wurtzite gallium nitride, nitrogen-site silicon, total spin moment of 1 μB in the +2 charge state and 2 μB in the +1 charge state, with a metastable structure in the +2 charge state / r²SCAN + one-dimensional multiphonon theory with HSE06 coupling (remark: one charge is never the lowest (negative U); the same atoms are lower as another defect; the carrier changes its orbital on the way; other routes probably dominate; such values missed their lab check badly, and real capture can be far faster) / direct multiphonon hole capture cross-section at room temperature, charge state +1: 7.7e-21 cm²
monoclinic HfO2 in P21/c, C on O's site, on the O site with 3 Hf neighbours at a mean 2.08 Å, net spin 0 μB at charge +4 and 1 μB at charge +3, in a metastable form at charge +4 / DD-r²SCAN + one-dimensional multiphonon theory with HSE06 coupling (remark: it has rearranged away from the named sites; from an extrapolated curve; other routes probably dominate; such values missed their lab check badly, and real capture can be far faster) / electron capture cross section by direct multiphonon emission at room temperature for the defect in charge state +4: 4.1e-24 cm²